Simulation summary

monoclinic zirconium dioxide, substitutional Ir on the Zr site, charge 0, spin 1/2, about C1 symmetry, nucleus: Ir with 6 O at 1.94 to 2.12 Å, part of the defect and with the most spin by hybrid DFT (HSE06) (remark: transition-metal guests' couplings missed their lab check; much of the isotropic part may be the PAW potential's error; the PAW potential made test molecules' isotropic parts too large; the orbital term is left out, and may be large; the isotropic part lacks core polarization; in a test radical the isotropic part was over 25% off the all-electron value) -> isotropic ¹⁹³Ir hyperfine coupling a -57.6 MHz
α-cristobalite SiO2(101) at 4.9 NH2/nm², etch step (*O)3Si(NH2) + HF(g) → (*O)3SiF + NH3(g) (HF replacing NH2), cell area 1.63 nm² by r2SCAN+rVV10 (remark: the surface is metastable, as it has a lower form) -> length of the new Si-F bond in the product 1.59 Å
the reaction HCHO* → CH2* + O* on Ru(0001) precovered with 1.9 (Cp) per nm², 1.59 nm² cell by harmonic transition-state theory on rev-vdW-DF2 (remark: this method missed its lab check on clean surfaces' barriers) -> log10 of the forward rate constant in s⁻¹ (200 °C) 3.1, log10 of the forward rate constant in s⁻¹ (300 °C) 4.9, log10 of the forward rate constant in s⁻¹ (400 °C) 6.1, log10 of the backward rate constant in s⁻¹ (300 °C, per site at unit coverages) -3.7
surface reaction SiH2I2* → SiH2I* + I* on the (110) face of CsCl-type RuSi with mixed Ru–Si termination and 2.1 preadsorbed C(CH2)3 per nm², 0.97 nm² cell, tmm: trimethylenemethane by rev-vdW-DF2 (remark: not checked against measurements; the surface itself rearranges; the layer rearranges into a higher form than its reference, and a lower one may exist; it may split as it lands) -> reaction energy (each species adsorbed separately) -1.44 eV
amorphous In-Zn oxide (In:Zn = 5:1), Zn atom (bonded to 4 O at 1.95 to 2.05 Å), defect-free, quenched sample 7 by HSE06 on r2SCAN geometries (remark: such values missed their lab check; a learned potential made the glass) -> quadrupole coupling C_Q of ⁶⁷Zn 21.3 MHz
amorphous Al2O3 sandwiched between TaN(001) electrodes, Ta atom (bonded to 5 N at 2.15 to 2.30 Å and 1 Al at 2.71 Å; in the electrode's outer plane) in a stack by r2SCAN ΔSCF (remark: atoms' shifts narrowly missed their lab check; one small model of the interface; the stack has a lower, rebuilt form) -> difference of the Ta 4f binding energy from that of gaseous TaF5 (the solid's counted from the Fermi level, and the gas's from the vacuum level) -12.03 eV, core-level Ta 4f binding-energy shift (relative to the mean line inside the electrode) -0.26 eV
β-Si3N4(0001) with 6.0 NH2 and 6.0 NH per nm², etch step (*N)2GeF2 + HF(g) + H2O(g) → (*N)GeF3···*NH + H2O(g) (HF adding across the Ge-N back bond, with H2O as the proton's relay; once the site has reacted with 1 HF; Ge in place of the reacting Si atom; the site also has a dative bond to *NH2), 1.50 nm² cell by r2SCAN+rVV10 (remark: this method missed its lab check on barriers; a higher saddle may lie on the way) -> activation barrier (from the adsorbed state) 0.96 eV
bare Mo(110), band of the antisymmetric C-H stretch of CH3 bonded to three Mo (the lower in wavenumber of 2 such; one mode per cell) at the reacting site before the step Me* + H* → CH4 (earlier: CH4 dissociates at a bond to H), 1.1 nm² cell by rev-vdW-DF2 -> mean length of the stretching bonds 1.128 Å
C-on-O substitutional defect near the amorphous SiO2/amorphous InGaZnO4 heterointerface, d_int = 2.2 Å (in a-InGaZnO4, from interface #2) by TASK (remark: one site in one model; shallow levels aren't counted; includes a wider rearrangement of the stack) -> stable charge with the Fermi level at the VBM of amorphous InGaZnO4 6 e, stable charge with the Fermi level at the CBM of amorphous InGaZnO4 2 e
monoclinic HfO2 in P21/c, Ti on Hf's site next to interstitial O, charge +1, C1 symmetry, atom: the defect's O, with 1 O and 3 Hf as neighbours by DFT (r2SCAN) -> single-atom (Einstein) wavenumber (stiffest axis, with all other atoms held) 676 cm-1, single-atom (Einstein) wavenumber (middle axis, with all other atoms held) 508 cm-1, single-atom (Einstein) wavenumber (softest axis, with all other atoms held) 296 cm-1
OH on Ir(211) at an initial Cp coverage of 1.6 nm⁻², supercell area of 1.82 nm² by rev-vdW-DF2 (remark: this method missed its lab check on clean surfaces; the clean surface's cell may differ in width) -> change in adsorption energy from the clean surface (positive if weaker) 0.11 eV
otherwise H-covered Ge(110), reaction C2H4(g) → C2H4* (addition to dangling bonds; one C atom bonds to each site) at two top atoms that face each other across a trough (bare Ge and bare Ge), 1.36 nm² cell by rev-vdW-DF2//r2SCAN+rVV10 (remark: not checked against measurements) -> adsorption energy before reaction (negative if bound) -0.59 eV, reaction energy (from the separated reactants to the product) -1.94 eV